First-principles data

r2SCAN+rVV10 run on OH adsorbed on hydroxylated monoclinic HfO2(001), with 7.6 bridging OH per nm², 0.95 intact molecules per nm² finished: d_min(O_ads-Hf_surf) = 2.14 Å, shortest hydrogen bond donated by surface O-H groups, H···O distance = 1.97 Å, largest adsorption-induced change in O-H bond length = -0.008 Å